{"compound": "BiP3O9", "space_group": "C2221", "method": "r2SCAN", "average Bader volume of Bi [Å³]": 16.8, "average Bader volume of P [Å³]": 2.9, "average Bader volume of O [Å³]": 16.1}
{"compound": "tetragonal ScCu5Al2", "space_group": "P4/mmm", "method": "r2SCAN", "average Bader volume of Sc [Å³]": 10.1, "average Bader volume of Cu [Å³]": 15.5, "average Bader volume of Al [Å³]": 10.3}
{"compound": "MnRhZn6", "space_group": "P-6m2", "method": "r2SCAN", "average Bader volume of Mn [Å³]": 12.8, "average Bader volume of Rh [Å³]": 17.6, "average Bader volume of Zn [Å³]": 13.1}
{"compound": "orthorhombic CaLaRhPt", "space_group": "Amm2", "method": "r2SCAN", "average Bader volume of Ca [Å³]": 13.6, "average Bader volume of La [Å³]": 22.5, "average Bader volume of Rh [Å³]": 26.7, "average Bader volume of Pt [Å³]": 30.2}
{"compound": "orthorhombic Y3Zn2Si3", "space_group": "Cmcm", "method": "r2SCAN", "average Bader volume of Y [Å³]": 16.5, "average Bader volume of Zn [Å³]": 19.1, "average Bader volume of Si [Å³]": 24.7}
{"compound": "Mo2Co3Ir3", "space_group": "P-6m2", "method": "r2SCAN", "average Bader volume of Mo [Å³]": 12.4, "average Bader volume of Co [Å³]": 11.0, "average Bader volume of Ir [Å³]": 16.1}
{"compound": "tetragonal Ti3NbPd2", "space_group": "P4/mmm", "method": "r2SCAN", "average Bader volume of Ti [Å³]": 11.1, "average Bader volume of Nb [Å³]": 20.7, "average Bader volume of Pd [Å³]": 21.4}
{"compound": "orthorhombic LaRhIn2", "space_group": "Cmcm", "method": "r2SCAN", "average Bader volume of La [Å³]": 23.1, "average Bader volume of Rh [Å³]": 22.9, "average Bader volume of In [Å³]": 23.5}